{"formula": "trigonal RbFeO6Cl", "sg": "P312", "xc": "HSE06", "highest spin moment of any atom [μB]": 1.829}
{"formula": "trigonal Fe3Al2Pb", "sg": "P-3m1", "xc": "PBEsol", "bulk elastic modulus [GPa]": 173}
{"formula": "trigonal Ga2BP3", "sg": "P3m1", "case": "-0.75% equibiaxial strain in (0001)", "xc": "TPSSh", "calculated energy gap [eV]": 1.44}
{"formula": "monoclinic Hg2Ge2P3Sb", "sg": "C2", "case": "constrained to the Hg2Ge2P3As lattice", "xc": "PET-MAD-S 1.6 (machine-learned potential)", "remark": "without LO-TO splitting", "highest-frequency Γ mode without LO–TO splitting [cm⁻¹]": 383}
{"formula": "hexagonal Ba2NiAgAs2", "sg": "P-6m2", "xc": "PBEsol", "remark": "doubtful", "Drude plasma energy ħω_p averaged over directions [eV]": 3.019, "Drude plasma energy ħω_p along the c axis [eV]": 0.313}
{"formula": "cubic CaLaAgCu", "sg": "F-43m", "xc": "r2SCAN+SOC", "cell volume per atom [Å^3/atom]": 24.8}
{"formula": "Cd2SnSiAs4", "sg": "I-4", "xc": "r2SCAN+D3(BJ)-ATM", "directional harmonic mean hole mass ⟨1/m_h*⟩⁻¹ [mₑ]": 0.124}
{"formula": "monoclinic La2YFe3Si6", "sg": "C2/m", "xc": "r2SCAN", "formation energy from the elements [eV atom⁻¹]": -0.51}
{"formula": "triclinic LiZnBO3", "sg": "P-1", "xc": "MACE-MPA-0+D3(BJ) (machine-learned potential)", "G_H [GPa]": 33.40, "Hill-averaged Young's modulus [GPa]": 86.29, "isotropic Poisson ratio (VRH)": 0.292, "aggregate compressional wave velocity V_P [km s⁻¹]": 5.676, "v_t (polycrystal) [km s⁻¹]": 3.078, "Debye temperature from elastic constants [K]": 470.0}
{"formula": "trigonal YAlN2", "sg": "P3m1", "xc": "PBEsol", "lowest optical phonon frequency at Γ (imaginary shown as negative) [cm⁻¹]": 169.9, "orientationally averaged electronic relative permittivity ε_r,∞": 6.255, "κ_l,avg (300 K) [W/(m·K)]": 22.61, "lattice thermal conductivity κ_⊥ (normal to c) at 300 K [W/(m·K)]": 24.16, "lattice thermal conductivity parallel to c (300 K) [W/(m·K)]": 19.49, "mean phonon thermal conductivity κ_ph at 300 K, excluding phonon-isotope scattering [W/(m·K)]": 22.61}
{"formula": "Pt2AgAu5", "sg": "I4/mmm", "xc": "HSE06", "cell volume per atom [Å^3/atom]": 16.9}
{"formula": "MgYCuAs2", "sg": "Cm", "xc": "r2SCAN", "highest Γ-point phonon frequency of the simulation cell [cm⁻¹]": 320.9}
{"formula": "LiIn2SbTe2", "sg": "I-4m2", "case": "+1.5% biaxial strain in the (110) plane, other dimensions held", "xc": "PBEsol", "remark": "without LO-TO splitting", "highest-frequency Γ mode without LO–TO splitting [cm⁻¹]": 308}
{"formula": "Mg6SeTe5", "sg": "R3", "case": "+3% biaxial strain in the (10-10) plane", "xc": "BEEF-vdW", "cell volume per atom [Å^3/atom]": 34.6}
{"formula": "rhombohedral BeHgZn2S4", "sg": "R3m", "case": "+1.5% strain applied along the [1-100] axis", "xc": "PBEsol", "remark": "without LO-TO splitting", "highest-frequency Γ mode without LO–TO splitting [cm⁻¹]": 590}
{"formula": "RuTi3CN", "sg": "Amm2", "xc": "r2SCAN", "cell volume per atom [Å^3/atom]": 12.2}
{"formula": "Na3LuCl6", "sg": "R3", "xc": "HSE06", "a-axis length [Å]": 6.962, "c-axis length [Å]": 18.73, "density ρ [g/cm³]": 2.893, "mean NN distance [Å]": 2.656}
{"formula": "AlB2-type TiB2", "sg": "P6/mmm", "case": "-2.25% uniaxial strain along [11-20], other dimensions held", "xc": "HSE06", "remark": "without LO-TO splitting", "highest-frequency Γ mode without LO–TO splitting [cm⁻¹]": 990}
{"formula": "tetragonal Mg2CdZnS4", "sg": "I-42m", "xc": "PBEsol", "c44 [GPa]": 30.02, "highest Γ-point phonon frequency of the simulation cell [cm⁻¹]": 346.5, "isotropic Poisson ratio (VRH)": 0.351, "aggregate compressional wave velocity V_P [km s⁻¹]": 5.234, "v_t (polycrystal) [km s⁻¹]": 2.509, "Debye temperature from elastic constants [K]": 299.0}
{"formula": "VTiSiC3", "sg": "P3m1", "case": "+2.4% shear strain between [11-20] and [1-100]", "xc": "PET-OMAD-S (machine-learned potential)", "remark": "without LO-TO splitting", "highest-frequency Γ mode without LO–TO splitting [cm⁻¹]": 779}
{"formula": "tetragonal CaLa2Cu", "sg": "P4/mmm", "xc": "WC", "average DOS within approximately ±0.2 eV of the Fermi level [states/eV per atom]": 1.312}
{"formula": "tetragonal Hf2N2O", "sg": "I4/mmm", "xc": "HSE06", "calculated energy gap [eV]": 2.54}
{"formula": "tetragonal Na2BaSrBi2", "sg": "P-4m2", "xc": "PET-OMAD-S (machine-learned potential)", "lowest optical phonon frequency at Γ (imaginary shown as negative) [cm⁻¹]": 39.28}
{"formula": "trigonal Hf2NbC3", "sg": "P-3m1", "case": "+0.8% strain applied along the [0001] axis", "xc": "r2SCAN", "average DOS within approximately ±0.2 eV of the Fermi level [states/eV per atom]": 0.247, "strain energy [meV/atom]": 1.234, "stress along the uniaxial loading direction (positive for tension) [GPa]": 3.875}